compound & system & theory & remark & length of the Al atom's shortest bond, to W [Å] & Bader charge of the Al atom [e] \\
\hline
Al on W's site in a stack of orthorhombic Hf0.5Zr0.5O2 between W(001) electrodes & electrode surface layer at interface 1, local coordination 2×Hf + 8×W, areal concentration 7.5×10¹³ cm⁻² & r2SCAN meta-GGA & one site in one model & 2.71 & 0.54 \\